First-principles data

amorphous Ga-Zn mixed oxide with a molar Ga-to-Zn ratio of 5:1, O atom (bonded to 2 Ga and 1 Zn; to 2 Ga and 2 Zn without the defect; 2.08 Å from the defect) at an O vacancy (charge 0; the missing O was bonded to 3 Ga; nearest metals Ga at 1.5 Å, Ga at 1.6 Å, Ga at 2.2 Å, Ga at 3.1 Å and Zn at 3.5 Å) by HSE06 on r2SCAN geometries (remark: such values missed their lab check; a learned potential made the glass) → quadrupole coupling C_Q of ¹⁷O 4.89 MHz
reactant complex of the gas-phase oxidative addition Ru(acac)2(CO) + CH3CH2I → Ru(C2H5)(acac)2I(CO), singlet; acac: acetylacetonate by ωB97X-D3(BJ) → entropy at 298 K and 1 bar relative to the separated reactants -172.4 J/(mol K), total Hirshfeld charge on the first reactant's atoms -0.22 e
hydroxylated α-Al2O3(0001) (15.3 bridging OH nm⁻²), reaction O-SiH2(NHtBu)* + H2O → O-SiH2(OH)* + tBuNH2 (co-reactant's ligand exchange; following O-H* + SiH2(NHtBu)2 → O-SiH2(NHtBu)* + tBuNH2; the grafted Si is bonded to one O of the surface), calculated in a cell of 1.37 square nanometers by r2SCAN+rVV10 → highest occupied level of the slab (before the step, relative to vacuum) -5.55 eV, lowest unoccupied level of the slab (before the step, relative to vacuum) -0.64 eV, highest occupied level of the slab (after the step, with any gaseous product gone, relative to vacuum) -6.16 eV, lowest unoccupied level of the slab (after the step, with any gaseous product gone, relative to vacuum) -0.93 eV
HZO (HfZrO4) (Cmmm, No. 65), Pd_i defect by r²SCAN → Bader charge of the Pd atom (defect charge +4) 1.38 e, Bader charge of the Pd atom (defect charge +3) 1.12 e, Bader charge of the Pd atom (defect charge +2) 0.78 e, Bader charge of the Pd atom (defect charge +1) 0.43 e, Bader charge of the Pd atom (defect charge 0) 0.05 e, Bader charge of the Pd atom (defect charge -2) -0.65 e
the reaction Al(CH3)2Cl* → Al(CH3)2* + Cl* on Al/Rh-terminated RhAl(110) precovered with 11.9 F per nm², 1.01 nm² cell by harmonic transition-state theory on optB88-vdW//rev-vdW-DF2 (remark: the same calculation in rev-vdW-DF2 missed its lab check on clean surfaces' barriers; the surface itself rearranges; the layer rearranges into a higher form than its reference, and a lower one may exist; an adsorbed state may be short-lived; it may split as it lands; the layer has a lower arrangement that the search missed; may include a further rebuilding of the surface; may be too fast, as any rise to the separated fragments isn't counted) → log10 of the forward rate constant in s⁻¹ (200 °C) 13.0, log10 of the forward rate constant in s⁻¹ (300 °C) 13.1, log10 of the forward rate constant in s⁻¹ (400 °C) 13.1
single Cs atom on suspended single-layer GaSe with one V_Se in the top face, landing site when arriving from above by r2SCAN+rVV10 (remark: this method missed its lab check) → height above the sheet's mid-plane 4.62 Å
amorphous In-Ga-Zn-O (In:Ga:Zn = 2:1:1), In atom (with a share of the trapped electrons; neighbours O at 2.13, 2.15 and 2.16 Å; nearest metal Ga at 2.64 Å; 1.73 Å from the defect) at an O vacancy with one H 2.3 Å away (charge -1; as H on metal; the missing O was bonded to 1 In and 2 Ga; the metals nearest to the vacant site are Ga at 1.7 Å, In at 1.7 Å, Ga at 2.2 Å, Zn at 3.2 Å and In at 3.2 Å) by LAK ΔSCF on r2SCAN geometries (remark: not checked against measurements; a learned potential made the glass; it may ionize in a larger cell; metals trap two of the electrons, and in HSE06 such forms are almost never as stable as charge +1; without the cell's charged background, about 0.2 eV higher per unit of positive charge) → core-level In 3d binding-energy shift (relative to its element's mean in the defect-free film) -0.46 eV
amorphous In-Ga-Zn-O (In:Ga:Zn = 2:1:3), In atom (with a share of the trapped electrons; neighbours O at 2.12, 2.14, 2.14 and 2.25 Å; nearest metal In at 3.18 Å; 2.01 Å from the defect) at an O vacancy (charge 0; the missing O was bonded to 3 In; nearest metals In at 1.9 Å, In at 2.0 Å, In at 2.6 Å, Ga at 2.7 Å and Ga at 3.2 Å) by HSE06 ΔSCF on r2SCAN geometries (remark: not checked against measurements; a learned potential made the glass) → core-level In 3d binding-energy shift (relative to its element's mean in the defect-free film) -0.64 eV
IGZO (InGaZnO4) (P2/m, No. 10), W_In defect, Ga and Zn ordered in rows, charge +2, spin 1/2, on the In site with 6 O at a mean 2.19 Å, about Ci symmetry by r2SCAN on HSE06 geometries (remark: sensitive to the k-mesh) → net spin on all the Ga atoms 0.01 electrons, net spin on all the In atoms 0.04 electrons, net spin on all the O atoms 0.21 electrons, net spin on all the W atoms 0.74 electrons, net spin on all the Zn atoms 0.00 electrons
wurtzite AlN (P63mc), interstitial Au, charge +1 by PBEsol (remark: rough, as an atom is too loosely held to be harmonic) → stretching force constant between Au and N (the nearest N) 20.9 eV/Å², stretching force constant between Au and N (the 2nd nearest N) 11.8 eV/Å², stretching force constant between Au and Al (the nearest Al) 14.3 eV/Å², stretching force constant between Au and Al (the 2nd nearest Al) 9.3 eV/Å²
O monovacancy near the interface of Al2O3-capped, As-terminated GaAs(001), depth 2.5 Å into a-Al2O3 above interface 1, the upper GaAs(001) face with As termination, bonded to 3 Al by HISS (remark: one site in one model; one charge is only metastable; a lower structure may be missing; the same calculation in HSE06 missed its lab check) → transition level above valence band of GaAs (+2/+1) -0.21 eV, transition level above valence band of GaAs (+2/0) -0.39 eV
amorphous In-Zn mixed oxide with a molar In-to-Zn ratio of 5:1, In atom (bonded to 5 O; 3.72 Å from the defect) at an O vacancy (charge +2; the missing O was bonded to 3 In; nearest metals In at 2.5 Å, In at 2.6 Å, In at 2.6 Å, In at 3.4 Å and In at 3.4 Å) by r²SCAN (remark: such values missed their lab check, which had only other elements; a learned potential made the glass) → quadrupole coupling C_Q of ¹¹⁵In -250 MHz, field-gradient asymmetry η 0.55
Ir self-diffusion along the coincidence interface of Ir(111) with bcc Ta(110), 6:5 surface cells in registry, relative rotation 19.5°, tantalum strained by 0.8% and -1.3% by r²SCAN (remark: this method missed its lab check; an idealized interface; metastable, as the host can rebuild around the defect; the defect probably lies lower away from the interface; may depend on the cell's width) → migration barrier of the Ir self-interstitial (along [-101]) 4.20 eV, migration barrier of the Ir self-interstitial (along [1-21]) 4.20 eV
bare TiN(100), C atom (in C11H10Co2O5; bonded to O and 2 Co) of the adsorbed product of the step CCTBA → CO* + C11H10Co2O5* (CCTBA dissociates at its Co-C bond), coverage 0.86 per nm² by PBEsol ΔSCF on r2SCAN+rVV10 geometries (remark: its lab check passed, but had no case like this; the product may have lower forms) → core-level C 1s binding energy (from the Fermi level, calibrated to one measured line) 286.07 eV
amorphous In-Ga-Zn-O (In:Ga:Zn = 1:1:2), O atom (neighbours Ga at 1.78 Å (which has 4 O), In at 2.05 Å (5 O), Zn at 2.10 Å (5 O)), undefected host, quenched structure no. 5, broadening width 1 eV, energies corrected to reproduce the experimental peak in ZnO by r2SCAN with a full core hole (remark: such values missed their lab check; a learned potential made the glass) → onset of the O K-edge absorption (where the cross-section reaches 0.25 Mb) 531.38 eV, centroid of the O K-edge absorption (over 528 to 548 eV) 538.68 eV, peak energy of the O K-edge absorption (1st of 5 peaks) 533.3 eV, peak energy of the O K-edge absorption (2nd of 5 peaks) 535.3 eV, peak energy of the O K-edge absorption (3rd of 5 peaks) 538.1 eV, peak energy of the O K-edge absorption (4th of 5 peaks) 542.2 eV
β-Si3N4(0001) surface terminated with 6.0 NH2 and 6.0 NH per nm², band of the antisymmetric Si-N stretch of NH bonded to two Si (one mode per cell) at the reacting site before the step N-H* + HfCl4 → N-HfCl3* + HCl, cell covering 1.5 square nanometres by r2SCAN+rVV10 → mean length of the stretching bonds 1.709 Å, Cartesian force constant between the bond's two atoms (along the bond) 20.4 eV/Å²
clean m-HfO2(001), surface Hf atom (bonded to 5 O, and to F of the adsorbate; 0.9 Å below the adsorbate-free surface's top heavy atom; Hf-O 1.92 to 2.41 Å, Hf-adsorbate F 2.08 Å) beside reacted hexafluorobutadiene (split into C4F4 (on Hf and O) and 2 × F (on Hf)), adsorbed at an areal density of 0.95/nm² by PBEsol ΔSCF on r2SCAN+rVV10 geometries (remark: its lab check passed, but had no case like this; the surface is metastable, as it has a lower form; its calibration, in a metal, may not carry over; other products may be lower; less sure for a transition metal in a compound) → core-level Hf 4f7/2 binding energy (from the vacuum level of the adsorbate-free surface, calibrated to one measured line) 22.09 eV
bond cleavage in CH3OH* yielding CH3O* and H* on the (111) facet of Rh after preadsorption of 1.9 C5H4Et per nm², 1.57 nm² of surface per periodic cell by rev-vdW-DF2 (remark: this method missed its lab check on clean surfaces' barriers) → activation barrier from the adsorbed reactant 0.75 eV, reverse activation barrier from the separately adsorbed products 0.81 eV
homogeneous gas-phase protolytic reaction between WCl6 and CH3CH2OH producing W(CH3CH2O)Cl5 and HCl by ωB97M-V//ωB97X-D3(BJ) (remark: this method missed its lab check on transition metals' reaction enthalpies) → reaction enthalpy at 298 K -71.4 kJ/mol, Gibbs energy of reaction at 100 °C and 1 bar -68.6 kJ/mol, Gibbs energy of reaction at 200 °C and 1 bar -67.4 kJ/mol, Gibbs energy of reaction at 300 °C and 1 bar -66.3 kJ/mol, Gibbs energy of reaction at 400 °C and 1 bar -65.1 kJ/mol
Ti2AlC (P63/mmc, No. 194), Mg_i migration by PBEsol on r2SCAN geometries (remark: not checked against measurements) → migration barrier (within the (001) plane) 0.19 eV, upper bound on the migration barrier (in all three dimensions) 7.46 eV, solution energy at the highest saddle (against bulk Mg) 2.15 eV
Si(100)-(2×1), with one H on each dimer atom, band of the C-C stretch of CH bonded to two C (mixed with the bend of CH bonded to two C; the 3rd highest in wavenumber of 4 such; one mode per cell) at the reacting site after the step Si-H* + SiPh(OMe)3 → Si-SiPh(OMe)2* + MeOH, 1.2 nm² cell by r2SCAN+rVV10 (remark: not checked against measurements; the product may have lower forms) → infrared intensity (per cell, field normal to the surface) 0.3 km/mol
Ga/P-codoped Hf0.5Zr0.5O2 in the antipolar Pbca phase, 3.12 cation% Ga and 3.12 cation% P, relaxed lattice parameters and positions (zero stress), one Hf15Zr15GaPO64 SQS, no configurational averaging by r²SCAN (remark: not checked against measurements) → shortest edge of the pseudocubic cell 5.026 Å, middle edge of the pseudocubic cell 5.087 Å, longest edge of the pseudocubic cell 5.250 Å
beta-Ga2O3 (C2/m), Hg on Ga's site, charge +1, spin 1, on the Ga site with 6 O at a mean 2.00 Å, about Cs symmetry, nucleus: O with 2 Ga at 1.83 Å and 1 Hg at 2.09 Å, 2.09 Å from the atom with the most spin by DD-PBE0 on HSE06 geometries → isotropic ¹⁷O hyperfine coupling a -34.0 MHz, axial ¹⁷O hyperfine coupling b (A∥ = a + 2b) -14.3 MHz, quadrupole coupling eQVzz/h of ¹⁷O 8.57 MHz, net spin on the atom (in its Voronoi cell) 0.164 electrons
rutile SnO2 (P42/mnm), Hg on Sn's site, charge +1, spin 1/2, about C2h symmetry, nucleus: O with 1 Hg at 2.05 Å and 2 Sn at 2.09 to 2.13 Å, 2.65 Å from the atom with the most spin, mean of 2 alike by r2SCAN on HSE06 geometries → net spin on the atom (in its Voronoi cell) 0.043 electrons